DFT results

Within HSE06, the (11-20) surface of SrGeF6 [R-3m] (7.1 Å film) is found to have an electron affinity χ of 2.7 eV. The (110) surface plane of RbCuC2 [P4/mmm] (film 6.3 angstroms in thickness) was studied in optB88-vdW, where its electron affinity χ equals 2.3 eV. Within mBEEF, the (001) surface plane of Ba5P4 [Cmce] (film 12.5 angstroms in thickness) is found to have an electron affinity χ of 1.3 eV. Within HSE06, the (100) surface plane of SrCu2SiS4 [I-42m] (film 15.3 angstroms in thickness) is found to have an electron affinity χ of 3.1 eV.